Computed values

Calculations on ordered Mg₂.₅Zn₂.₅Ag (No. 6) with PW91 yield a density of electronic states g(E) within roughly 0.4 eV on either side of the Fermi level of 0.317 states/eV per atom.

Calculations on ordered In₀.₅Ga₀.₅S (No. 164) with HSE06@PBE yield a computed band gap Eg of 1.79 eV.

Calculations on ordered TaAs₀.₅P₀.₅ (No. 187) with revPBE yield a density of electronic states g(E) within roughly 0.2 eV on either side of the Fermi level of 0.155 states/eV per atom and a Fermi-surface average of vF of 3.303 10⁵ m/s.

With PBEsol, we obtain for the Mo₃NbW₂ (010) surface (No. 38) (6.8 Å film) a computed band gap Eg of 0.00 eV.

Calculations on AlB₄Ir₄Zn (No. 12) with r²SCAN yield a density of electronic states g(E) within roughly 0.2 eV on either side of the Fermi level of 0.195 states/eV per atom.

Calculations on the Ag (11-20) surface (No. 166) (4.3 Å film) with SCC-DFTB (tight binding) yield a density of electronic states g(E) within roughly 0.2 eV on either side of the Fermi level of 0.342 states/eV per atom.

Calculations on neutral In on the Se site (InSe) in In₄S₂SeTe (No. 156) (32-atom cell, from the pure elements) with PBE+D3(BJ) yield a formation enthalpy of 2.60 eV.

Calculations on a (10-10)-cut slab of SZn (about 10 Å thick, with Se for the outermost S) with PBEsol yield an electron affinity χ of 3.68 eV.